Relaxed structures from a DFT study of a neutral Sb atom on Si's site in clean Si(001)-2×1, strained by −3.0% in its plane

They can include metastable forms and reference structures, such as a clean host or a free molecule. Learned potentials proposed many of the starting structures, and made any amorphous part.

A slab (H32SbSi223, net moment 1 μB), relaxed in r2SCAN+rVV10 with the first 64 atoms held:
256
Lattice="14.9135 0 0 0 14.9135 0 0 0 32.5" pbc="T T F"
H 1.111 1.864 6
H 2.618 1.864 6
H 4.839 1.864 6
H 6.346 1.864 6
H 8.568 1.864 6
H 10.074 1.864 6
H 12.296 1.864 6
H 13.803 1.864 6
H 1.111 5.593 6
H 2.618 5.593 6
H 4.839 5.593 6
H 6.346 5.593 6
H 8.568 5.593 6
H 10.074 5.593 6
H 12.296 5.593 6
H 13.803 5.593 6
H 1.111 9.321 6
H 2.618 9.321 6
H 4.839 9.321 6
H 6.346 9.321 6
H 8.568 9.321 6
H 10.074 9.321 6
H 12.296 9.321 6
H 13.803 9.321 6
H 1.111 13.049 6
H 2.618 13.049 6
H 4.839 13.049 6
H 6.346 13.049 6
H 8.568 13.049 6
H 10.074 13.049 6
H 12.296 13.049 6
H 13.803 13.049 6
Si 0 1.864 6.993
Si 3.728 1.864 6.993
Si 7.457 1.864 6.993
Si 11.185 1.864 6.993
Si 0 5.593 6.993
Si 3.728 5.593 6.993
Si 7.457 5.593 6.993
Si 11.185 5.593 6.993
Si 0 9.321 6.993
Si 3.728 9.321 6.993
Si 7.457 9.321 6.993
Si 11.185 9.321 6.993
Si 0 13.049 6.993
Si 3.728 13.049 6.993
Si 7.457 13.049 6.993
Si 11.185 13.049 6.993
Si 0 0 8.38
Si 3.728 0 8.38
Si 7.457 0 8.38
Si 11.185 0 8.38
Si 0 3.728 8.38
Si 3.728 3.728 8.38
Si 7.457 3.728 8.38
Si 11.185 3.728 8.38
Si 0 7.457 8.38
Si 3.728 7.457 8.38
Si 7.457 7.457 8.38
Si 11.185 7.457 8.38
Si 0 11.185 8.38
Si 3.728 11.185 8.38
Si 7.457 11.185 8.38
Si 11.185 11.185 8.38
Si 1.864 0.001 9.763
Si 5.592 0 9.772
Si 9.321 0 9.764
Si 13.049 0 9.772
Si 1.864 3.729 9.764
Si 5.593 3.728 9.772
Si 9.321 3.728 9.764
Si 13.05 3.728 9.772
Si 1.864 7.457 9.763
Si 5.592 7.457 9.772
Si 9.321 7.457 9.764
Si 13.049 7.457 9.772
Si 1.864 11.184 9.763
Si 5.593 11.185 9.772
Si 9.321 11.185 9.764
Si 13.05 11.185 9.772
Si 1.864 1.865 11.149
Si 1.864 5.593 11.148
Si 9.321 5.593 11.149
Si 1.864 9.32 11.149
Si 9.321 9.321 11.15
Si 1.863 13.049 11.144
Si 9.321 13.049 11.148
Si 5.592 1.864 11.164
Si 9.321 1.864 11.15
Si 13.05 1.864 11.164
Si 5.592 5.593 11.164
Si 13.05 5.593 11.164
Si 5.592 9.321 11.164
Si 13.05 9.321 11.164
Si 5.592 13.049 11.165
Si 13.05 13.049 11.164
Si 0.009 1.864 12.547
Si 3.719 1.865 12.546
Si 7.465 1.863 12.546
Si 11.178 1.864 12.546
Si 0.01 5.593 12.546
Si 3.719 5.593 12.545
Si 7.465 5.593 12.545
Si 11.177 5.593 12.545
Si 0.009 9.32 12.546
Si 3.719 9.322 12.545
Si 7.465 9.321 12.545
Si 11.178 9.322 12.546
Si 0.012 13.048 12.543
Si 3.715 13.049 12.542
Si 7.466 13.049 12.545
Si 11.177 13.049 12.545
Si 7.475 -0.001 13.936
Si 11.176 -0.001 13.934
Si 0.013 3.729 13.935
Si 3.708 3.73 13.935
Si 7.466 3.729 13.934
Si 11.169 3.729 13.935
Si 0.02 7.456 13.937
Si 3.715 7.457 13.934
Si 7.474 7.457 13.935
Si 11.177 7.458 13.934
Si 0.015 11.185 13.933
Si 3.705 11.187 13.933
Si 7.467 11.185 13.935
Si 11.168 11.186 13.936
Si 0.022 14.911 13.934
Si 3.712 14.911 13.931
Si 5.586 3.73 15.296
Si 9.316 3.727 15.349
Si 13.047 3.729 15.296
Si 5.594 7.459 15.294
Si 9.327 7.46 15.35
Si 13.055 7.457 15.299
Si 5.584 11.192 15.291
Si 13.05 11.188 15.292
Si 5.591 14.907 15.289
Si 13.058 14.905 15.293
Si 1.869 0.001 15.357
Si 1.859 3.73 15.357
Si 1.869 7.457 15.357
Si 1.859 11.182 15.358
Si 9.317 11.185 15.353
Si 9.328 14.911 15.352
Si 5.58 1.857 16.662
Si 9.322 1.864 16.75
Si 13.061 1.857 16.664
Si 5.586 5.596 16.675
Si 9.322 5.594 16.745
Si 13.054 5.592 16.678
Si 5.582 9.329 16.666
Si 13.059 9.326 16.671
Si 13.053 13.045 16.68
Si 5.59 13.05 16.678
Si 1.864 1.868 16.759
Si 1.864 5.594 16.759
Si 1.864 9.318 16.763
Si 9.323 9.321 16.754
Si 1.865 13.049 16.755
Si 9.323 13.048 16.754
Si 7.405 1.847 18.082
Si 3.769 1.87 18.109
Si 11.237 1.851 18.086
Si 14.873 1.863 18.11
Si 3.767 5.595 18.112
Si 7.419 5.601 18.093
Si 11.222 5.59 18.1
Si 14.875 5.595 18.113
Si 3.77 9.324 18.112
Si 7.407 9.338 18.089
Si 11.235 9.335 18.096
Si 14.873 9.315 18.115
Si 3.766 13.049 18.108
Si 11.226 13.038 18.106
Si 14.878 13.045 18.11
Si 7.418 13.052 18.103
Si 3.769 0.003 19.494
Si 7.378 0 19.497
Si 3.813 3.733 19.505
Si 7.378 3.718 19.453
Si 11.301 3.715 19.475
Si 14.869 3.729 19.501
Si 3.77 7.459 19.504
Si 7.338 7.472 19.474
Si 11.255 7.465 19.474
Si 14.824 7.452 19.515
Si 3.811 11.188 19.504
Si 7.421 11.192 19.494
Si 11.263 11.183 19.512
Si 14.875 11.181 19.501
Si 11.231 14.908 19.485
Si 14.837 14.911 19.499
Si 9.332 3.578 20.651
Si 9.293 7.624 20.666
Si 1.846 0.002 20.773
Si 1.884 3.725 20.772
Si 1.843 7.463 20.776
Si 1.888 11.181 20.777
Si 9.336 11.192 20.786
Si 9.308 14.894 20.76
Si 5.566 0.003 20.995
Si 5.627 3.738 21.008
Si 13.078 3.731 21.019
Si 5.564 7.465 21.018
Si 13.015 7.453 21.026
Si 5.627 11.191 20.995
Si 13.079 11.174 21.005
Si 13.023 14.906 20.99
Si 9.323 1.825 22.14
Si 1.867 1.864 22.147
Si 1.871 5.592 22.131
Si 1.869 13.05 22.139
Si 9.325 13.055 22.15
Sb 9.348 5.592 22.157
Si 1.868 9.322 22.156
Si 9.337 9.357 22.179
Si 5.597 1.868 22.422
Si 13.054 1.852 22.421
Si 5.607 5.598 22.449
Si 5.612 9.337 22.434
Si 13.036 9.319 22.449
Si 13.051 13.046 22.419
Si 5.604 13.055 22.422
Si 13.049 5.588 22.466
Si 0.097 1.737 23.713
Si 7.563 1.773 23.698
Si 3.639 1.992 23.709
Si 11.092 1.965 23.694
Si 3.628 5.482 23.696
Si 0.119 5.707 23.703
Si 0.094 9.192 23.717
Si 7.564 9.203 23.728
Si 11.073 9.363 23.729
Si 3.647 9.451 23.713
Si 3.639 12.94 23.7
Si 11.099 12.919 23.711
Si 0.1 13.158 23.699
Si 7.56 13.179 23.713
Si 11.197 5.527 23.925
Si 7.451 5.754 23.92
Si 10.193 14.896 24.448
Si 2.738 0.007 24.451
Si 1.004 3.719 24.455
Si 8.452 3.748 24.505
Si 2.744 7.47 24.456
Si 0.998 11.176 24.453
Si 8.468 11.195 24.453
Si 10.4 7.474 24.908
Si 7.997 0.022 25.237
Si 3.203 3.738 25.243
Si 0.548 7.448 25.249
Si 3.198 11.198 25.242
Si 10.663 11.162 25.216
Si 0.54 14.901 25.242
Si 10.655 3.669 25.274
Si 8.023 7.531 25.341

A slab (H32SbSi223, net moment 1 μB), relaxed in r2SCAN+rVV10 with the first 64 atoms held:
256
Lattice="14.9135 0 0 0 14.9135 0 0 0 32.5" pbc="T T F"
H 1.111 1.864 6
H 2.618 1.864 6
H 4.839 1.864 6
H 6.346 1.864 6
H 8.568 1.864 6
H 10.074 1.864 6
H 12.296 1.864 6
H 13.803 1.864 6
H 1.111 5.593 6
H 2.618 5.593 6
H 4.839 5.593 6
H 6.346 5.593 6
H 8.568 5.593 6
H 10.074 5.593 6
H 12.296 5.593 6
H 13.803 5.593 6
H 1.111 9.321 6
H 2.618 9.321 6
H 4.839 9.321 6
H 6.346 9.321 6
H 8.568 9.321 6
H 10.074 9.321 6
H 12.296 9.321 6
H 13.803 9.321 6
H 1.111 13.049 6
H 2.618 13.049 6
H 4.839 13.049 6
H 6.346 13.049 6
H 8.568 13.049 6
H 10.074 13.049 6
H 12.296 13.049 6
H 13.803 13.049 6
Si 0 1.864 6.993
Si 3.728 1.864 6.993
Si 7.457 1.864 6.993
Si 11.185 1.864 6.993
Si 0 5.593 6.993
Si 3.728 5.593 6.993
Si 7.457 5.593 6.993
Si 11.185 5.593 6.993
Si 0 9.321 6.993
Si 3.728 9.321 6.993
Si 7.457 9.321 6.993
Si 11.185 9.321 6.993
Si 0 13.049 6.993
Si 3.728 13.049 6.993
Si 7.457 13.049 6.993
Si 11.185 13.049 6.993
Si 0 0 8.38
Si 3.728 0 8.38
Si 7.457 0 8.38
Si 11.185 0 8.38
Si 0 3.728 8.38
Si 3.728 3.728 8.38
Si 7.457 3.728 8.38
Si 11.185 3.728 8.38
Si 0 7.457 8.38
Si 3.728 7.457 8.38
Si 7.457 7.457 8.38
Si 11.185 7.457 8.38
Si 0 11.185 8.38
Si 3.728 11.185 8.38
Si 7.457 11.185 8.38
Si 11.185 11.185 8.38
Si 1.864 0 9.764
Si 5.593 0 9.771
Si 9.321 0 9.764
Si 13.05 0 9.769
Si 1.864 3.728 9.765
Si 5.592 3.728 9.771
Si 9.321 3.728 9.765
Si 13.049 3.728 9.772
Si 1.864 7.457 9.765
Si 5.593 7.457 9.771
Si 9.321 7.457 9.765
Si 13.05 7.457 9.771
Si 1.864 11.186 9.765
Si 5.592 11.186 9.772
Si 9.321 11.186 9.765
Si 13.049 11.186 9.772
Si 1.863 5.592 11.15
Si 9.322 5.592 11.15
Si 1.863 9.321 11.15
Si 9.322 9.321 11.15
Si 1.864 1.864 11.15
Si 5.593 1.863 11.163
Si 9.321 1.863 11.151
Si 13.049 1.862 11.161
Si 5.593 5.592 11.163
Si 13.049 5.593 11.163
Si 5.593 9.321 11.163
Si 13.049 9.321 11.163
Si 1.864 13.05 11.15
Si 5.593 13.05 11.163
Si 9.321 13.05 11.15
Si 13.049 13.052 11.161
Si 0.006 1.861 12.544
Si 3.721 1.862 12.546
Si 7.464 1.862 12.546
Si 11.179 1.86 12.544
Si 0.007 5.592 12.546
Si 3.72 5.592 12.544
Si 7.465 5.591 12.544
Si 11.178 5.593 12.546
Si 0.007 9.322 12.546
Si 3.72 9.322 12.545
Si 7.465 9.323 12.545
Si 11.178 9.321 12.546
Si 0.006 13.053 12.544
Si 3.721 13.052 12.546
Si 7.464 13.051 12.546
Si 11.179 13.054 12.544
Si 0.011 0 13.938
Si 3.712 0 13.94
Si 7.466 0 13.938
Si 11.168 0 13.94
Si 0.011 3.725 13.932
Si 3.718 3.727 13.933
Si 7.474 3.726 13.934
Si 11.18 3.724 13.93
Si 0.008 7.457 13.935
Si 3.709 7.457 13.932
Si 7.469 7.456 13.931
Si 11.17 7.457 13.936
Si 0.011 11.189 13.932
Si 3.718 11.187 13.933
Si 7.474 11.187 13.934
Si 11.18 11.19 13.93
Si 5.589 0 15.304
Si 13.047 0 15.303
Si 1.864 3.718 15.342
Si 5.596 3.722 15.297
Si 9.331 3.717 15.342
Si 13.052 3.726 15.302
Si 5.589 7.457 15.291
Si 9.316 7.457 15.35
Si 13.046 7.457 15.303
Si 1.864 11.196 15.342
Si 5.596 11.192 15.298
Si 9.331 11.196 15.342
Si 13.052 11.187 15.302
Si 1.861 0 15.356
Si 9.314 0 15.356
Si 1.859 7.457 15.35
Si 5.593 1.864 16.687
Si 13.05 1.863 16.684
Si 1.848 5.582 16.737
Si 5.592 5.592 16.668
Si 9.336 5.581 16.736
Si 13.048 5.592 16.681
Si 1.848 9.332 16.736
Si 5.592 9.321 16.669
Si 9.336 9.332 16.735
Si 13.048 9.322 16.682
Si 5.593 13.05 16.687
Si 13.05 13.05 16.683
Si 1.865 1.864 16.756
Si 9.32 1.864 16.756
Si 1.865 13.049 16.757
Si 9.32 13.049 16.757
Si 3.766 1.859 18.114
Si 7.42 1.864 18.114
Si 11.221 1.861 18.108
Si 14.879 1.867 18.109
Si 7.43 5.55 18.077
Si 3.754 5.557 18.079
Si 11.222 5.594 18.11
Si 14.874 5.586 18.109
Si 11.222 9.32 18.111
Si 14.875 9.328 18.109
Si 3.753 9.357 18.079
Si 7.431 9.363 18.077
Si 7.419 13.049 18.114
Si 14.878 13.047 18.109
Si 3.766 13.055 18.114
Si 11.222 13.053 18.108
Si 3.657 7.457 19.397
Si 7.569 7.456 19.377
Si 3.805 0 19.516
Si 7.422 -0.001 19.505
Si 11.259 0 19.504
Si 14.882 0 19.493
Si 3.758 3.723 19.507
Si 7.385 3.722 19.518
Si 11.224 3.727 19.493
Si 14.837 3.727 19.507
Si 11.271 7.457 19.507
Si 14.86 7.457 19.488
Si 3.758 11.192 19.507
Si 7.385 11.191 19.519
Si 11.225 11.187 19.492
Si 14.837 11.187 19.507
Si 1.88 0.001 20.789
Si 1.842 3.726 20.791
Si 9.311 3.722 20.786
Si 1.838 7.458 20.805
Si 9.368 7.455 20.811
Si 1.842 11.192 20.792
Si 9.312 11.189 20.785
Si 9.341 14.912 20.789
Si 5.624 0 21.008
Si 13.082 0 20.985
Si 5.56 3.692 21.004
Si 13.018 3.729 20.996
Sb 5.629 7.456 21.032
Si 13.079 7.457 20.999
Si 5.56 11.221 21.004
Si 13.018 11.186 20.996
Si 1.864 1.863 22.158
Si 9.324 1.862 22.156
Si 1.862 5.586 22.161
Si 9.312 5.577 22.163
Si 1.862 9.331 22.158
Si 9.312 9.334 22.159
Si 9.324 13.048 22.159
Si 1.864 13.054 22.162
Si 5.593 1.848 22.448
Si 13.051 1.859 22.412
Si 13.049 5.592 22.42
Si 13.048 9.322 22.419
Si 5.593 13.066 22.449
Si 13.051 13.055 22.413
Si 5.579 5.423 22.581
Si 5.579 9.49 22.58
Si 3.624 1.747 23.723
Si 11.101 1.742 23.703
Si 0.087 1.974 23.703
Si 7.561 1.983 23.72
Si 0.088 5.473 23.713
Si 11.091 5.708 23.708
Si 11.09 9.211 23.704
Si 0.089 9.437 23.71
Si 0.085 12.936 23.707
Si 7.561 12.93 23.721
Si 3.625 13.17 23.725
Si 11.102 13.176 23.706
Si 7.59 5.444 23.769
Si 3.584 5.699 23.763
Si 3.584 9.218 23.761
Si 7.59 9.469 23.767
Si 8.456 0 24.461
Si 2.703 3.707 24.501
Si 10.224 3.719 24.472
Si 0.962 7.455 24.488
Si 8.428 7.456 24.507
Si 2.703 11.209 24.501
Si 10.223 11.2 24.472
Si 0.979 14.911 24.466
Si 10.656 0.004 25.241
Si 0.496 3.716 25.247
Si 10.644 7.461 25.232
Si 0.496 11.191 25.247
Si 3.178 0.003 25.255
Si 8.035 3.696 25.289
Si 3.164 7.459 25.287
Si 8.034 11.215 25.29

A slab (H32SbSi223, net moment 1 μB), relaxed in r2SCAN+rVV10 with the first 64 atoms held:
256
Lattice="14.9135 0 0 0 14.9135 0 0 0 32.5" pbc="T T F"
H 1.111 1.864 6
H 2.618 1.864 6
H 4.839 1.864 6
H 6.346 1.864 6
H 8.568 1.864 6
H 10.074 1.864 6
H 12.296 1.864 6
H 13.803 1.864 6
H 1.111 5.593 6
H 2.618 5.593 6
H 4.839 5.593 6
H 6.346 5.593 6
H 8.568 5.593 6
H 10.074 5.593 6
H 12.296 5.593 6
H 13.803 5.593 6
H 1.111 9.321 6
H 2.618 9.321 6
H 4.839 9.321 6
H 6.346 9.321 6
H 8.568 9.321 6
H 10.074 9.321 6
H 12.296 9.321 6
H 13.803 9.321 6
H 1.111 13.049 6
H 2.618 13.049 6
H 4.839 13.049 6
H 6.346 13.049 6
H 8.568 13.049 6
H 10.074 13.049 6
H 12.296 13.049 6
H 13.803 13.049 6
Si 0 1.864 6.993
Si 3.728 1.864 6.993
Si 7.457 1.864 6.993
Si 11.185 1.864 6.993
Si 0 5.593 6.993
Si 3.728 5.593 6.993
Si 7.457 5.593 6.993
Si 11.185 5.593 6.993
Si 0 9.321 6.993
Si 3.728 9.321 6.993
Si 7.457 9.321 6.993
Si 11.185 9.321 6.993
Si 0 13.049 6.993
Si 3.728 13.049 6.993
Si 7.457 13.049 6.993
Si 11.185 13.049 6.993
Si 0 0 8.38
Si 3.728 0 8.38
Si 7.457 0 8.38
Si 11.185 0 8.38
Si 0 3.728 8.38
Si 3.728 3.728 8.38
Si 7.457 3.728 8.38
Si 11.185 3.728 8.38
Si 0 7.457 8.38
Si 3.728 7.457 8.38
Si 7.457 7.457 8.38
Si 11.185 7.457 8.38
Si 0 11.185 8.38
Si 3.728 11.185 8.38
Si 7.457 11.185 8.38
Si 11.185 11.185 8.38
Si 1.864 0 9.764
Si 5.592 0 9.771
Si 9.321 0 9.764
Si 13.049 0 9.769
Si 1.864 3.728 9.765
Si 5.593 3.728 9.772
Si 9.321 3.728 9.765
Si 13.049 3.728 9.772
Si 1.864 7.457 9.765
Si 5.592 7.457 9.771
Si 9.321 7.457 9.765
Si 13.049 7.457 9.771
Si 1.864 11.186 9.765
Si 5.593 11.186 9.772
Si 9.321 11.186 9.765
Si 13.049 11.186 9.772
Si 1.863 5.592 11.15
Si 9.322 5.592 11.15
Si 1.863 9.321 11.149
Si 9.322 9.321 11.15
Si 1.864 1.863 11.15
Si 5.593 1.863 11.163
Si 9.321 1.864 11.15
Si 13.049 1.862 11.161
Si 5.593 5.592 11.163
Si 13.049 5.593 11.163
Si 5.593 9.321 11.162
Si 13.049 9.321 11.163
Si 9.321 13.05 11.151
Si 1.864 13.05 11.151
Si 5.593 13.05 11.163
Si 13.049 13.052 11.161
Si 0.006 1.86 12.544
Si 3.721 1.862 12.546
Si 7.464 1.861 12.546
Si 11.179 1.861 12.544
Si 0.007 5.592 12.546
Si 3.721 5.591 12.545
Si 7.465 5.591 12.545
Si 11.178 5.592 12.546
Si 0.007 9.321 12.546
Si 3.72 9.323 12.544
Si 7.465 9.322 12.544
Si 11.178 9.322 12.546
Si 0.006 13.054 12.544
Si 3.721 13.051 12.546
Si 7.464 13.052 12.546
Si 11.179 13.053 12.544
Si 0.017 0 13.94
Si 3.719 0 13.938
Si 7.473 0 13.94
Si 11.174 0 13.938
Si 0.005 3.724 13.93
Si 3.711 3.727 13.934
Si 7.467 3.726 13.933
Si 11.174 3.725 13.932
Si 0.015 7.457 13.936
Si 3.716 7.457 13.931
Si 7.477 7.457 13.932
Si 11.177 7.457 13.935
Si 0.005 11.189 13.93
Si 3.711 11.187 13.934
Si 7.467 11.187 13.933
Si 11.174 11.189 13.932
Si 5.596 0 15.304
Si 13.052 0 15.303
Si 1.854 3.717 15.342
Si 5.589 3.722 15.298
Si 9.321 3.718 15.342
Si 13.047 3.726 15.302
Si 1.869 7.457 15.35
Si 5.596 7.457 15.291
Si 13.053 7.457 15.303
Si 1.854 11.196 15.342
Si 5.589 11.192 15.297
Si 9.321 11.195 15.342
Si 13.047 11.187 15.302
Si 1.871 0 15.356
Si 9.324 0 15.356
Si 9.326 7.457 15.35
Si 5.593 1.864 16.687
Si 13.048 1.863 16.684
Si 1.849 5.581 16.735
Si 5.593 5.593 16.669
Si 9.337 5.581 16.736
Si 13.051 5.592 16.682
Si 1.849 9.332 16.736
Si 5.594 9.321 16.669
Si 9.337 9.332 16.737
Si 13.05 9.322 16.682
Si 5.593 13.05 16.687
Si 13.049 13.05 16.683
Si 1.865 1.864 16.757
Si 9.32 1.864 16.757
Si 1.865 13.049 16.756
Si 9.32 13.049 16.756
Si 3.766 1.865 18.114
Si 7.419 1.858 18.114
Si 11.22 1.867 18.11
Si 14.877 1.86 18.108
Si 3.755 5.551 18.077
Si 7.432 5.557 18.079
Si 11.224 5.586 18.109
Si 14.877 5.594 18.11
Si 11.224 9.328 18.11
Si 14.877 9.319 18.111
Si 3.755 9.364 18.077
Si 7.431 9.357 18.079
Si 11.22 13.047 18.109
Si 3.766 13.05 18.113
Si 7.419 13.055 18.113
Si 14.877 13.053 18.107
Si 3.616 7.457 19.377
Si 7.528 7.456 19.397
Si 3.764 0 19.505
Si 7.38 -0.001 19.516
Si 11.217 0 19.492
Si 14.839 0 19.504
Si 3.8 3.723 19.519
Si 7.427 3.722 19.507
Si 11.262 3.727 19.508
Si 14.874 3.727 19.492
Si 11.239 7.456 19.488
Si 14.828 7.457 19.507
Si 3.8 11.192 19.518
Si 7.427 11.191 19.507
Si 11.262 11.187 19.507
Si 14.874 11.187 19.492
Si 1.844 0.001 20.789
Si 9.305 -0.001 20.789
Si 1.874 3.724 20.786
Si 9.343 3.723 20.792
Si 1.817 7.458 20.811
Si 9.347 7.456 20.805
Si 1.874 11.191 20.785
Si 9.344 11.189 20.792
Si 5.561 0 21.008
Si 13.017 0 20.985
Si 5.625 3.693 21.004
Si 13.08 3.728 20.996
Sb 5.556 7.457 21.032
Si 13.02 7.457 20.999
Si 5.625 11.222 21.004
Si 13.081 11.185 20.996
Si 1.861 1.865 22.159
Si 9.321 1.86 22.161
Si 1.873 5.579 22.16
Si 9.323 5.583 22.159
Si 1.873 9.337 22.162
Si 9.323 9.328 22.16
Si 1.862 13.051 22.156
Si 9.321 13.051 22.16
Si 5.592 1.848 22.448
Si 13.048 1.858 22.412
Si 13.05 5.592 22.42
Si 13.05 9.322 22.42
Si 5.592 13.066 22.448
Si 13.048 13.054 22.412
Si 5.606 5.424 22.581
Si 5.606 9.491 22.58
Si 0.083 1.739 23.705
Si 7.561 1.745 23.724
Si 3.623 1.984 23.721
Si 11.099 1.977 23.705
Si 11.096 5.476 23.711
Si 0.095 5.704 23.705
Si 0.094 9.208 23.707
Si 11.097 9.439 23.712
Si 3.623 12.931 23.72
Si 11.099 12.938 23.704
Si 0.084 13.173 23.703
Si 7.56 13.168 23.724
Si 3.595 5.445 23.768
Si 7.601 5.698 23.763
Si 7.601 9.216 23.762
Si 3.595 9.469 23.768
Si 2.729 0 24.461
Si 10.206 0.001 24.466
Si 0.962 3.716 24.472
Si 8.482 3.706 24.501
Si 2.758 7.457 24.507
Si 10.223 7.457 24.489
Si 0.962 11.196 24.472
Si 8.482 11.208 24.5
Si 10.689 3.721 25.247
Si 0.542 7.455 25.232
Si 10.689 11.196 25.247
Si 0.528 14.912 25.241
Si 8.008 0 25.256
Si 3.151 3.698 25.29
Si 8.02 7.456 25.288
Si 3.151 11.218 25.289
